DFT results

Rb₃Cl₂Br [P6̄m2] (-2.4% uniaxial deformation along [0001]) was studied in MACE-MPA-0 (machine-learned potential), where its cell volume per atom equals 38 Å³/atom. Within r2SCAN+D3(BJ)-ATM+SOC, ScB₅N₆ [P3m1] is found to have a cell volume per atom of 11 Å³/atom. Ga₄B₂N₃P₃ [P3m1] (keeping the Al₄B₂N₃P₃ lattice) was studied in LDA, where its average DOS within approximately ±0.4 eV of the Fermi level equals 0.150 states/eV per atom. Within PET-OMat-S (machine-learned potential), ZnTiBr₆ (zinc titanium bromide) [R3̄] is found to have a cell volume per atom of 28 Å³/atom. Within HSE06@PBE, Sn₂ZrPbO₆ (tin zirconium lead oxide) [Fm3̄m] is found to have a computed minimum direct band gap of 2.858 eV. Experimentally, Pt (Fm-3m) has a plasma energy of 5.1 eV. face-centered cubic platinum was studied in vdW-DF-C09, where its average DOS within approximately ±0.2 eV of the Fermi level equals 1.811 states/eV per atom, its ⟨v_F⟩ equals 4.287 10⁵ m/s, its Drude plasma energy ħω_p averaged over directions equals 8.790 eV and its orientation-averaged ρλ product equals 3.502 10⁻¹⁶ Ω m². Within PBE, SrMgVO4 [I4mm] is found to have a unit cell dimension a of 3.752 angstrom, a lattice parameter c of 12.13 angstrom, a ρ of 4.413 g/cm^3, an average distance from each atom to its closest neighbor of 1.970 angstrom, a shortest O–neighbor distance in the first coordination shell of 1.847 angstrom and a distance from oxygen to the furthest atom in its first coordination sphere of 2.009 angstrom. Within optB88-vdW, LiAgS2 [Pnnm] (+1.5% uniaxial strain along [001]) is found to have a computed minimum direct band gap of 0.816 eV.